{"compound": "rhombohedral HfCaSb2", "space_group": "R3m", "method": "MACE-MPA-0 (machine-learned potential)", "shear modulus (Hill average) [GPa]": 28.21, "Young's modulus (Hill average) [GPa]": 71.75, "elastic constant C11 [GPa]": 82.49, "elastic constant C12 [GPa]": 26.86, "elastic constant C13 [GPa]": 42.10, "elastic constant C33 [GPa]": 88.65}
{"compound": "trigonal SnCdMgS3", "space_group": "P3m1", "method": "PET-OMat-S (machine-learned potential)", "shear modulus (Hill average) [GPa]": 29.37, "Young's modulus (Hill average) [GPa]": 76.42, "elastic constant C11 [GPa]": 100.9, "elastic constant C12 [GPa]": 42.67, "elastic constant C13 [GPa]": 45.40, "elastic constant C33 [GPa]": 107.2}
{"compound": "SrGa2P2", "space_group": "P63/mmc", "method": "GGA-PBEsol", "shear modulus (Hill average) [GPa]": 46.42, "Young's modulus (Hill average) [GPa]": 112.8, "elastic constant C11 [GPa]": 129.5, "elastic constant C12 [GPa]": 37.45, "elastic constant C13 [GPa]": 33.90, "elastic constant C33 [GPa]": 124.7}
{"compound": "monoclinic AlGa3InAs2Sb3", "space_group": "Cm", "method": "GGA-PBEsol", "shear modulus (Hill average) [GPa]": 31.00, "Young's modulus (Hill average) [GPa]": 78.28, "highest zone-centre vibration of the computed cell [cm⁻¹]": 321.2, "energy of mixing from Ga4AlAs2Sb3 and In4AlAs2Sb3 in the Cm structure [meV/atom]": 10.10, "Poisson's ratio (Hill average)": 0.262, "Vickers hardness (empirical estimate) [GPa]": 4.682}
{"compound": "cubic AgPt6Mg", "space_group": "Fm-3m", "method": "PET-OMAD-S (machine-learned potential)", "shear modulus (Hill average) [GPa]": 77.31, "Young's modulus (Hill average) [GPa]": 208.1, "elastic constant C11 [GPa]": 289.4, "elastic constant C12 [GPa]": 192.7, "elastic constant C44 [GPa]": 105.9, "Poisson's ratio (Hill average)": 0.346}
{"compound": "rhombohedral AlZnPSe", "space_group": "R3m", "method": "PET-OMat-S (machine-learned potential)", "shear modulus (Hill average) [GPa]": 37.56, "Young's modulus (Hill average) [GPa]": 95.19, "elastic constant C11 [GPa]": 124.7, "elastic constant C12 [GPa]": 42.89, "elastic constant C13 [GPa]": 35.35, "elastic constant C33 [GPa]": 136.5}
{"compound": "MgTe", "space_group": "R3m", "method": "r²SCAN", "shear modulus (Hill average) [GPa]": 13.56, "Young's modulus (Hill average) [GPa]": 36.33, "energy relative to the zinc blende structure [meV/atom]": -0.35, "Poisson's ratio (Hill average)": 0.340, "longitudinal speed of sound in a polycrystal [km/s]": 3.868}
{"compound": "orthorhombic V3NbC4", "space_group": "Pmm2", "method": "PET-OMat-S (machine-learned potential)", "shear modulus (Hill average) [GPa]": 49.10, "Young's modulus (Hill average) [GPa]": 135.9, "Poisson's ratio (Hill average)": 0.384, "longitudinal speed of sound in a polycrystal [km/s]": 7.212, "transverse speed of sound in a polycrystal [km/s]": 3.135, "elastic Debye temperature [K]": 457.8}
{"compound": "GeSi9C2", "space_group": "Pmm2", "method": "HSE", "shear modulus (Hill average) [GPa]": 83.56, "Young's modulus (Hill average) [GPa]": 203.9, "Poisson's ratio (Hill average)": 0.220, "Vickers hardness (empirical estimate) [GPa]": 12.62, "longitudinal speed of sound in a polycrystal [km/s]": 8.904, "transverse speed of sound in a polycrystal [km/s]": 5.335}
{"compound": "triclinic AgCuPbGeS3Se", "space_group": "P1", "method": "PET-OMat-S (machine-learned potential)", "shear modulus (Hill average) [GPa]": 12.60, "Young's modulus (Hill average) [GPa]": 31.09, "Poisson's ratio (Hill average)": 0.234, "longitudinal speed of sound in a polycrystal [km/s]": 2.563, "transverse speed of sound in a polycrystal [km/s]": 1.510, "elastic Debye temperature [K]": 173.8}
{"compound": "cubic InAuYLi", "space_group": "F-43m", "method": "DFT-LDA", "shear modulus (Hill average) [GPa]": 50.76, "Young's modulus (Hill average) [GPa]": 128.9, "elastic constant C11 [GPa]": 133.8, "elastic constant C12 [GPa]": 72.95, "elastic constant C44 [GPa]": 71.53}
{"compound": "Zr3CoNi2Ga3", "space_group": "P-62m", "method": "PET-OMat-S (machine-learned potential)", "shear modulus (Hill average) [GPa]": 59.04, "Young's modulus (Hill average) [GPa]": 155.0, "elastic constant C11 [GPa]": 215.1, "elastic constant C12 [GPa]": 74.06, "elastic constant C13 [GPa]": 123.7, "elastic constant C33 [GPa]": 166.1}